[PBEsol] CuNi4GaSe8 (space group F-43m): a = 10.09 Å, crystallographic density Dx = 6.471 g/cc, average nearest-neighbour interatomic distance = 2.396 Å, shortest Cu–neighbor distance in the first coordination shell = 2.387 Å, distance from Cu to its farthest first-shell neighbor = 2.387 Å
[PBE] cubic Laves phase ZrNi2: density of states within about 0.2 eV of the Fermi energy = 1.026 states/eV per atom
[PBE] ordered PtSi0.25Ge0.75 (space group R3), using the Co4SiGe3 cell parameters: average nearest-neighbour interatomic distance = 2.381 Å, average nearest-neighbor distance at the 13-coordinate Pt site = 2.643 Å
[PBE] Sr2HfTiO6 (space group Amm2), -1.5% biaxial strain in the (100) plane: strain energy Es = 4.809 meV atom⁻¹, half-trace of the in-plane stress tensor (compression negative) = -3.980 GPa
[PBEsol] Co (space group Fm-3m): net spin moment = 1.61 μ_B/atom; vs measured: saturation moment per atom 1.7 μB (close-packed cubic)
[PBE] ordered Sn0.25Si0.75 (space group P-4m2), using the GeSi3 cell parameters: elastic tensor component C44 = 50.82 GPa
[PBEsol] Ge9 Pb1 (space group Imm2): ΔHf = 0.07 eV atom⁻¹
[PBE] Co1 Ni1 Si1 Ta1 (space group P4mm): calculated band gap = 0.00 eV
[PBEsol] Hf2 Mo1 N4 Ti1 (space group P4mm): density of states within about 0.2 eV of the Fermi energy = 0.493 states/eV per atom
[PBE+D3(BJ)] S1 Se1 Ta1 (space group P63mc): V/N = 20.2 Å³/atom
[EAM (force field)] Au1 Pb2 Zr1 (space group P4/nmm) (remark: doubtful: it relaxed to a cell whose proportions differ from the given one's by over 8%): bulk modulus B0 = 53 GPa
[SevenNet-0 (machine-learned potential)] As2 Ca1 Cd2 (space group P-3m1), -0.5% biaxial strain parallel to (0001): strain energy Es = 0.336 meV atom⁻¹, half-trace of the in-plane stress tensor (compression negative) = -0.423 GPa
[PBEsol] Ba2PbTi3O9 (space group P4/mmm): crystallographic density Dx = 6.894 g/cc, average nearest-neighbour interatomic distance = 2.134 Å, a = 3.955 Å, lattice constant c = 11.85 Å, average nearest-neighbor distance at the 12-coordinate Pb site = 2.780 Å
[HSE06] ordered GeS0.25Se0.25Te0.5 (space group Pm): calculated Eg^dir = 1.131 eV
[PBEsol] Ga2 S2 Te1 (space group I41md): lowest Γ-point phonon frequency excluding acoustic modes (imaginary reported as negative) = 45.88 cm-1
[BLYP] Cr1 Mo1 N2 (space group P-3m1), +2.25% axial strain along [1-100] at fixed cross-section: density of states within about 0.2 eV of the Fermi energy = 0.765 states/eV per atom, average vF = 3.858 10⁵ m/s, strain energy Es = 7.881 meV atom⁻¹, uniaxial stress (+ tensile, − compressive) = 10.71 GPa
[LDA] In2PSb (space group P3m1), +0.5% biaxial strain in the (0001) plane: strain perpendicular to the (0001) plane = -0.275 %
[r2SCAN] PtSe, sheet: lowest Γ-point phonon frequency excluding acoustic modes (imaginary reported as negative) = 104.3 cm-1
[PBE] α-Si3N4, -2.4% axial strain along [11-20] at fixed cross-section: average nearest-neighbour interatomic distance = 1.727 Å, shortest Si–neighbor distance in the first coordination shell = 1.719 Å, distance from Si to its farthest first-shell neighbor = 1.753 Å
[revPBE] ordered Mo0.5W0.5Ru2Co (space group P-6m2), -1% biaxial strain parallel to (0001): net spin moment = 0.39 μ_B/atom
[rVV10] Ru3RhAl4 (space group P4/mmm), P4/mmm order with 50% unlike pairs: energy difference ΔE with respect to the Im-3m ordered configuration = -3.355 meV atom⁻¹
[PET-OMat-S (machine-learned potential)] B1 N3 Sc1 Y1 (space group Imm2): ΔHf = -0.83 eV atom⁻¹
[PBE] B1 C1 Ir1 (space group P63mc): crystallographic density Dx = 9.266 g/cc, average nearest-neighbour interatomic distance = 1.722 Å, a = 2.699 Å, average nearest-neighbor distance at the 14-coordinate Ir site = 2.825 Å
[rev-vdW-DF2] PbSiCSn (space group Pmm2), on the lattice of GeSiCSn: density of states within about 0.2 eV of the Fermi energy = 0.244 states/eV per atom